{"compound": "Y2PtTe", "system": "(11-20) thin film, around 12 Å in thickness, indices relative to the ordered structure's axes, outermost Pt exchanged for Ni", "method": "DFT (r2SCAN)", "remark": "doubtful: the average over energy may be far from the value at the Fermi level itself, and can even change the other way", "density of states within about 0.2 eV of the Fermi level [states/eV per atom]": 0.362}
{"compound": "Cd2ZnS3", "space_group": "P63mc", "method": "PET-MAD-S 1.6 (machine-learned potential)", "volume [Å³/atom]": 23.4}
{"compound": "ZrAuGe2", "space_group": "P4/mmm", "system": "neutral Ge-on-Au antisite, 32-atom cell", "method": "DFT-PBEsol", "density of states within about 0.4 eV of the Fermi level [states/eV per atom]": 0.459}
{"compound": "Ba2Pt3PdGe4", "space_group": "P-4m2", "system": "neutral Pt vacancy (4-fold site), 30-atom cell", "method": "DFT-PBEsol", "density of states within about 0.4 eV of the Fermi level [states/eV per atom]": 0.544}
{"compound": "MgHfBi", "space_group": "Fmmm, no. 69", "method": "DFT (r2SCAN)", "density of states within about 0.4 eV of the Fermi level [states/eV per atom]": 0.432}
{"compound": "FeCo5Ga6", "space_group": "C2/m", "system": "Si substituting for Ga (next to 6 Co and 2 Fe), 1 in 12", "method": "hybrid DFT (HSE06)", "substitution energy [eV]": -0.43}
{"compound": "NiAuSn4", "space_group": "P4/mmm, no. 123", "system": "C_{i}× center, 24-atom simulation cell", "method": "BEEF-vdW", "density of states within about 0.4 eV of the Fermi level [states/eV per atom]": 0.447}
{"compound": "Al4PAsSb2", "space_group": "Amm2, no. 38", "method": "r2SCAN+rVV10", "theoretical band gap [eV]": 0.94}
{"compound": "BaMg4In8", "space_group": "C2/m, no. 12", "method": "AM05", "density of states within about 0.4 eV of the Fermi level [states/eV per atom]": 0.407}
{"compound": "PdCu3", "space_group": "P63/mmc", "system": "(0001) surface, 8.4 Å film", "method": "hybrid DFT (HSE06)", "remark": "doubtful: it includes the strain energy of another functional's geometry", "surface energy [J/m2]": 1.31}
{"compound": "PtPd3", "space_group": "P-6m2, no. 187", "system": "(11-20) facet, 8.2 Å thin film", "method": "DFT-PBEsol", "surface energy [J/m2]": 2.09}
{"compound": "In3Ga3PAs5", "space_group": "Pm", "system": "Zn substituting for In (next to 2 As and 2 P), 1 in 6", "method": "DFT (LDA)", "remark": "doubtful: it includes the strain energy of another functional's geometry", "substitution energy [eV]": 0.43}
{"compound": "TaMoS4", "space_group": "Pmma", "method": "r2SCAN+D3(BJ)", "energy of formation [eV/atom]": -1.16}
{"compound": "RuRh8", "system": "(100) thin film, slab thickness ca. 8 Å, Miller indices {110} in the underlying cubic lattice, Co substitution at the outermost Rh positions", "method": "hybrid DFT (HSE06)", "remark": "doubtful", "work function [eV]": 4.21}
{"compound": "V9Ir", "space_group": "C2/m, no. 12", "system": "(010) facet, 4.2 Å thin film", "method": "hybrid DFT (HSE06)", "remark": "doubtful: it includes the strain energy of another functional's geometry", "surface energy [J/m2]": 2.95}
{"compound": "Y4SiAs2Se", "space_group": "I-4m2, no. 119", "system": "(100) facet, 11.5 Å thin film", "method": "DFT (r2SCAN)", "theoretical band gap [eV]": 0.00}